r2SCAN gives a vacancy of Se next to interstitial H in zinc-blende ZnSe (space group F-43m) (in its lowest form at each charge) (remark: not checked against measurements) a relaxation volume (charge -1, Fermi level at the valence band top) of -18.5 Å³, a relaxation volume (charge -1, Fermi level at the conduction band bottom) of -29.0 Å³, a slope of the formation energy with tensile biaxial strain in the (001) plane (charge -1, Fermi level at the valence band top, minimum over orientations) of 11 meV/%, a slope of the formation energy with tensile biaxial strain in the (001) plane (charge -1, Fermi level at the valence band top, maximum over orientations) of 165 meV/%, a slope of the formation energy with tensile strain under uniaxial stress along [110] (charge -1, Fermi level at the valence band top, minimum over orientations) of 6 meV/% and a slope of the formation energy with tensile strain under uniaxial stress along [110] (charge -1, Fermi level at the valence band top, maximum over orientations) of 85 meV/%.
r2SCAN gives interstitial vanadium (V, which isn't a vacancy) in rutile GeO2 (space group P42/mnm) (in the lowest form on its migration path) (remark: not checked against measurements) a relaxation volume (charge +2, Fermi level at the valence band top) of 18.9 Å³ and a relaxation volume (charge +2, Fermi level at the conduction band bottom) of 35.3 Å³.
HSE06 gives a Mn_i center in zinc-blende Si0.5Ge0.5 (ordered alloy, at the energy minimum of the migration path) (remark: not checked against measurements) a relaxation volume (charge 0) of 5.9 Å³.
r2SCAN gives the H_i–Sc_Si complex in 4H-carborundum (space group P6_3mc) (energetically preferred configuration in each charge state) (remark: not checked against measurements) a relaxation volume (charge 0) of 11.0 Å³, a slope of the formation energy with tensile biaxial strain in the (001) plane (charge 0) of -328 meV/%, a slope of the formation energy with tensile strain under uniaxial stress along [100] (charge 0, minimum over orientations) of -140 meV/% and a slope of the formation energy with tensile strain under uniaxial stress along [100] (charge 0, maximum over orientations) of -127 meV/%.
r2SCAN gives a Pd_Ga center in CuAu-I ordered In0.5Ga0.5As (space group P-4m2) (ordered alloy, lowest-energy configuration for each charge state) (remark: the spin is unsure; not checked against measurements) a relaxation volume (charge -1, Fermi level at the valence band top) of -2.3 Å³, a relaxation volume (charge -1, Fermi level at the conduction band bottom) of -17.7 Å³, a slope of the formation energy with tensile biaxial strain in the (001) plane (charge -1, Fermi level at the valence band top) of -80 meV/% and a slope of the formation energy with tensile strain under uniaxial stress along [100] of the tetragonal cell (charge -1, Fermi level at the valence band top) of -39 meV/%.
r2SCAN predicts that Mg on Cu's site next to a vacancy of O in Cu2O (space group Pn-3m) (in its lowest form at each charge) (remark: not checked against measurements) has a relaxation volume (charge -1, Fermi level at the valence band top) of -29.4 Å³, a relaxation volume (charge -1, Fermi level at the conduction band bottom) of -32.3 Å³, a slope of the formation energy with tensile biaxial strain in the (001) plane (charge -1, Fermi level at the valence band top, minimum over orientations) of -21 meV/%, a slope of the formation energy with tensile biaxial strain in the (001) plane (charge -1, Fermi level at the valence band top, maximum over orientations) of 111 meV/%, a slope of the formation energy with tensile strain under uniaxial stress along [110] (charge -1, Fermi level at the valence band top, minimum over orientations) of -39 meV/% and a slope of the formation energy with tensile strain under uniaxial stress along [110] (charge -1, Fermi level at the valence band top, maximum over orientations) of 71 meV/%.
HSE06 gives the Y_Zr–La_Hf complex in ordered Hf0.5Zr0.5O2 (space group Pc) (ordered alloy, lowest-energy configuration for each charge state) (remark: not checked against measurements) a relaxation volume (charge 0) of 20.9 Å³, a slope of the formation energy with tensile biaxial strain in the (001) plane (charge 0) of -305 meV/% and a slope of the formation energy with tensile strain under uniaxial stress along [100] (charge 0) of -96 meV/%.
DD-r2SCAN predicts that S on Si's site next to Te on Si's site in diamond cubic Si (space group Fd-3m) (in its lowest form at each charge) has a relaxation volume (charge +2, Fermi level at the valence band top) of 13.5 Å³, a relaxation volume (charge +2, Fermi level at the conduction band bottom) of 8.0 Å³, a slope of the formation energy with tensile biaxial strain in the (001) plane (charge +2, Fermi level at the valence band top) of -105 meV/%, a slope of the formation energy with tensile strain under uniaxial stress along [110] (charge +2, Fermi level at the valence band top, minimum over orientations) of -101 meV/% and a slope of the formation energy with tensile strain under uniaxial stress along [110] (charge +2, Fermi level at the valence band top, maximum over orientations) of 3 meV/%.
r2SCAN predicts that the Si_Y–Ca_Y complex in C-type yttrium sesquioxide (energetically preferred configuration in each charge state) (remark: the pair may not be bound; not checked against measurements) has a relaxation volume (charge -2, Fermi level at the valence band top) of 3.4 Å³, a relaxation volume (charge -2, Fermi level at the conduction band bottom) of -5.3 Å³, a slope of the formation energy with tensile biaxial strain in the (001) plane (charge -2, Fermi level at the valence band top, minimum over orientations) of -52 meV/%, a slope of the formation energy with tensile biaxial strain in the (001) plane (charge -2, Fermi level at the valence band top, maximum over orientations) of -17 meV/%, a slope of the formation energy with tensile strain under uniaxial stress along [110] (charge -2, Fermi level at the valence band top, minimum over orientations) of -82 meV/% and a slope of the formation energy with tensile strain under uniaxial stress along [110] (charge -2, Fermi level at the valence band top, maximum over orientations) of 63 meV/%.
HSE06 predicts that Os on Al's site in α-Al2O3 (space group R-3c) (in its lowest form at each charge) (remark: not checked against measurements) has a relaxation volume (charge +1, Fermi level at the valence band top) of 7.2 Å³ and a relaxation volume (charge +1, Fermi level at the conduction band bottom) of 15.4 Å³.
DD-r2SCAN gives Al on Sn's site next to Ga on Sn's site in rutile SnO2 (space group P42/mnm) (in its lowest form at each charge) (remark: not checked against measurements) a relaxation volume (charge -1, Fermi level at the valence band top) of -10.5 Å³ and a relaxation volume (charge -1, Fermi level at the conduction band bottom) of -19.1 Å³.
r2SCAN predicts that Ar_i diffusion in IrAl (space group Pm-3m) (at the highest-energy saddle point for 3D diffusion, Ar coordinated by 4 Al and 2 Ir) (remark: the real crystal is probably full of vacancies, unlike this ideal one; rough, from a coarse k-mesh) has a relaxation volume of 30.9 Å³.
DD-r2SCAN predicts that the Mg_Zr–Mg_Zr complex in monoclinic zirconium(IV) oxide (energetically preferred configuration in each charge state) (remark: the pair may not be bound; not checked against measurements) has a relaxation volume (charge -4, Fermi level at the valence band top) of 6.7 Å³, a relaxation volume (charge -4, Fermi level at the conduction band bottom) of 5.4 Å³, a slope of the formation energy with tensile biaxial strain in the (001) plane (charge -4, Fermi level at the valence band top) of -131 meV/% and a slope of the formation energy with tensile strain under uniaxial stress along [100] (charge -4, Fermi level at the valence band top) of -184 meV/%.
HSE06 gives the S_N–Ca_Al complex in wurtzite aluminium nitride (energetically preferred configuration in each charge state) (remark: not checked against measurements) a relaxation volume (charge 0) of 23.9 Å³, a slope of the formation energy with tensile biaxial strain in the (001) plane (charge 0) of -573 meV/% and a slope of the formation energy with tensile strain under uniaxial stress along [100] (charge 0) of -203 meV/%.
HSE06 predicts that the Si_Hf–Al_Hf complex in monoclinic hafnium(IV) oxide (space group P2_1/c) (energetically preferred configuration in each charge state) (remark: not checked against measurements) has a relaxation volume (charge -1, Fermi level at the valence band top) of -4.8 Å³, a relaxation volume (charge -1, Fermi level at the conduction band bottom) of -4.8 Å³, a slope of the formation energy with tensile biaxial strain in the (001) plane (charge -1, Fermi level at the valence band top) of 284 meV/% and a slope of the formation energy with tensile strain under uniaxial stress along [100] (charge -1, Fermi level at the valence band top) of 77 meV/%.
PBEsol gives an Y_Fe center in α-elemental iron (remark: the same calculation in RPBE missed its lab check) a relaxation volume of 12.6 Å³, a slope of the formation energy with tensile biaxial strain in the (110) plane of -219 meV/% and a slope of the formation energy with tensile strain under uniaxial stress along [100] of -54 meV/%.
HSE06 gives a Rh_Ga center in zinc-blende gallium monophosphide (space group F-43m) (energetically preferred configuration in each charge state) (remark: not checked against measurements) a relaxation volume (charge +1, Fermi level at the valence band top) of -3.6 Å³, a relaxation volume (charge +1, Fermi level at the conduction band bottom) of -6.8 Å³, a slope of the formation energy with tensile biaxial strain in the (001) plane (charge +1, Fermi level at the valence band top, minimum over orientations) of -15 meV/%, a slope of the formation energy with tensile biaxial strain in the (001) plane (charge +1, Fermi level at the valence band top, maximum over orientations) of 41 meV/%, a slope of the formation energy with tensile strain under uniaxial stress along [110] (charge +1, Fermi level at the valence band top, minimum over orientations) of -43 meV/% and a slope of the formation energy with tensile strain under uniaxial stress along [110] (charge +1, Fermi level at the valence band top, maximum over orientations) of 29 meV/%.
HSE06 gives Mn on B's site in cubic BAs (space group F-43m) (in its lowest form at each charge) (remark: not checked against measurements) a relaxation volume (charge 0) of 17.0 Å³, a slope of the formation energy with tensile biaxial strain in the (001) plane (charge 0, minimum over orientations) of -274 meV/%, a slope of the formation energy with tensile biaxial strain in the (001) plane (charge 0, maximum over orientations) of -215 meV/%, a slope of the formation energy with tensile strain under uniaxial stress along [110] (charge 0, minimum over orientations) of -156 meV/% and a slope of the formation energy with tensile strain under uniaxial stress along [110] (charge 0, maximum over orientations) of -69 meV/%.
r2SCAN predicts that a Cr_In center in zinc-blende indium monophosphide (energetically preferred configuration in each charge state) has a relaxation volume (charge +1, Fermi level at the valence band top) of -13.2 Å³, a relaxation volume (charge +1, Fermi level at the conduction band bottom) of 0.5 Å³, a slope of the formation energy with tensile biaxial strain in the (001) plane (charge +1, Fermi level at the valence band top) of 51 meV/% and a slope of the formation energy with tensile strain under uniaxial stress along [110] (charge +1, Fermi level at the valence band top) of 25 meV/%.
HSE06 gives C on Ge's site next to N on Ge's site in diamond-cubic Ge (space group Fd-3m) (in its lowest form at each charge) a relaxation volume (charge -1, Fermi level at the valence band top) of -37.9 Å³, a relaxation volume (charge -1, Fermi level at the conduction band bottom) of -46.1 Å³, a slope of the formation energy with tensile biaxial strain in the (001) plane (charge -1, Fermi level at the valence band top) of 223 meV/%, a slope of the formation energy with tensile strain under uniaxial stress along [110] (charge -1, Fermi level at the valence band top, minimum over orientations) of 18 meV/% and a slope of the formation energy with tensile strain under uniaxial stress along [110] (charge -1, Fermi level at the valence band top, maximum over orientations) of 200 meV/%.
r2SCAN predicts that B migration by the interstitial mechanism in WC (space group P-6m2) (on the way B takes a site of C and pushes that atom out, at the highest saddle for diffusion within the (001) plane, B next to 1 C, host C displaced off the lattice sites) (remark: rough, from a coarse k-mesh) has a relaxation volume of 7.5 Å³.
PBEsol predicts that a Ga_Co center in cobalt metal (Co) (space group Fm-3m) (remark: the same calculation in RPBE missed its lab check) has a relaxation volume of 2.1 Å³, a slope of the formation energy with tensile biaxial strain in the (111) plane of -45 meV/% and a slope of the formation energy with tensile strain under uniaxial stress along [100] of -8 meV/%.
r2SCAN gives the S_O–S_O complex in β-gallium sesquioxide (space group C2/m) (energetically preferred configuration in each charge state) (remark: not checked against measurements) a relaxation volume (charge +2, Fermi level at the valence band top) of 19.4 Å³, a relaxation volume (charge +2, Fermi level at the conduction band bottom) of 33.8 Å³, a slope of the formation energy with tensile biaxial strain in the (001) plane (charge +2, Fermi level at the valence band top) of -181 meV/% and a slope of the formation energy with tensile strain under uniaxial stress along [100] (charge +2, Fermi level at the valence band top) of 6 meV/%.
HSE06 predicts that the In_Zn–Cu_Zn complex in B4 zinc monoxide (energetically preferred configuration in each charge state) (remark: not checked against measurements) has a relaxation volume (charge +1, Fermi level at the valence band top) of 8.1 Å³, a relaxation volume (charge +1, Fermi level at the conduction band bottom) of 10.7 Å³, a slope of the formation energy with tensile biaxial strain in the (001) plane (charge +1, Fermi level at the valence band top) of -125 meV/%, a slope of the formation energy with tensile strain under uniaxial stress along [100] (charge +1, Fermi level at the valence band top, minimum over orientations) of -51 meV/% and a slope of the formation energy with tensile strain under uniaxial stress along [100] (charge +1, Fermi level at the valence band top, maximum over orientations) of -26 meV/%.
r2SCAN gives Cl migration by the interstitial mechanism in Ni2Si (space group Pnma) (at the highest saddle for diffusion in three dimensions, Cl next to 5 Ni and 2 Si, host Ni displaced off the lattice sites) (remark: rough, from a coarse k-mesh) a relaxation volume of 25.5 Å³.
r2SCAN gives positive (interstitial-type) Frank partial with an C interstitial in carbon (C) (space group Fd-3m) (Burgers vector 1/3⟨111⟩, line along ⟨110⟩, fault plane (111), core structure: 5/7 ring, with every atom fourfold, one defect per 10.1 Å of line) a relaxation volume (in the bulk, charge 0) of 10.9 Å³.
r2SCAN gives the Vac_Te–Vac_Te complex in zinc-blende ZnTe (energetically preferred configuration in each charge state) (remark: not checked against measurements) a relaxation volume (charge +2, Fermi level at the valence band top) of 20.4 Å³, a relaxation volume (charge +2, Fermi level at the conduction band bottom) of 52.8 Å³, a slope of the formation energy with tensile biaxial strain in the (001) plane (charge +2, Fermi level at the valence band top, minimum over orientations) of -60 meV/%, a slope of the formation energy with tensile biaxial strain in the (001) plane (charge +2, Fermi level at the valence band top, maximum over orientations) of -57 meV/%, a slope of the formation energy with tensile strain under uniaxial stress along [110] (charge +2, Fermi level at the valence band top, minimum over orientations) of -50 meV/% and a slope of the formation energy with tensile strain under uniaxial stress along [110] (charge +2, Fermi level at the valence band top, maximum over orientations) of -10 meV/%.
DD-r2SCAN predicts that the Cu_i–C_O complex in low quartz (silicon(IV) oxide) (energetically preferred configuration in each charge state) (remark: the spin is unsure; not checked against measurements) has a relaxation volume (charge +1, Fermi level at the valence band top) of 18.0 Å³ and a relaxation volume (charge +1, Fermi level at the conduction band bottom) of 38.7 Å³.
HSE06 predicts that an In_i center in zircon-type ZrSiO4 (lowest-energy state along the hop path) (remark: a rival form or path lies close; not checked against measurements) has a relaxation volume (charge +3, Fermi level at the valence band top) of 18.4 Å³ and a relaxation volume (charge +3, Fermi level at the conduction band bottom) of 31.6 Å³.
HSE06 gives interstitial La in anatase TiO2 (space group I41/amd) (in the lowest form on its migration path) (remark: a rival form or path lies close; not checked against measurements) a relaxation volume (charge +3, Fermi level at the valence band top) of 40.0 Å³ and a relaxation volume (charge +3, Fermi level at the conduction band bottom) of 39.3 Å³.
r2SCAN predicts that the Vac_Al–N_i complex in Al8Mo3 (space group C2/m) (Al(4i) vacancy, first neighbor Al at 2.68 Å, β = 101°) has a relaxation volume (220-site supercell) of -1.9 Å³, a distance from the defect atom to the nearest Al atom of 1.91 Å and a distance from the N defect atom to the center of the vacant site of 1.95 Å.
r2SCAN predicts that Ni on Co's site near Co on Si's site in cobalt disilicide (CoSi2) (space group Fm-3m) has a relaxation volume (192-site supercell) of 1.1 Å³, a distance from the defect atom to the nearest Co atom of 2.32 Å and a Bader charge of the Ni defect atom of -1.01 e.